Simulation summary

compound & space group & method & formation energy per atom [eV atom⁻¹] \\
\hline
Na$_{2}$OsTaO$_{6}$ & P2$_{1}$/c, #14 & r2SCAN+rVV10 & -2.20 \\
Tl$_{2}$HgO$_{2}$ & Pnnm, #58 & r2SCAN+rVV10 & -0.59 \\